Compound; Case; Method; Remark; Result
a-Si3N4 surface at coverages of 4.3 nm⁻² for NH2 and 4.3 nm⁻² for NH; "surface N atom (bonded to 3 H and Si; donating an H bond to F, donating 2 H bonds to N; 0.9 Å below the adsorbate-free surface's top heavy atom) beside reacted MoF6 (split into F5Mo (on N) and F (on Si)), surface coverage 0.86 nm⁻²"; PBEsol ΔSCF on r²SCAN+rVV10 geometries; "its lab check passed, but had no case like this; one small patch, and a learned potential made the glass; the surface is metastable, as it has a lower form; other products may be lower"; "core-level N 1s binding energy (from the vacuum level of the adsorbate-free surface, calibrated to one measured line) 404.25 eV; core-level N 1s binding-energy shift (relative to the substrate's own line) 3.09 eV"
dried non-crystalline SiO2 with strained, surface-exposed Si and free OH at an areal density of 1.4 nm⁻²; "N atom (in C3H8N; bonded to 2 C, and to Si of the surface) of reacted Hf(NEtMe)4 (split into C6H16HfN2 (on O and Si) and 2 × C3H8N (on Si)), surface coverage 0.69 nm⁻²"; r²SCAN ΔSCF on r²SCAN+rVV10 geometries; "its lab check passed, but had no case like this; one small patch, and a learned potential made the glass; the surface is metastable, as it has a lower form; other products may be lower"; core-level N 1s binding energy (from the vacuum level of the adsorbate-free surface, calibrated to one measured line) 403.77 eV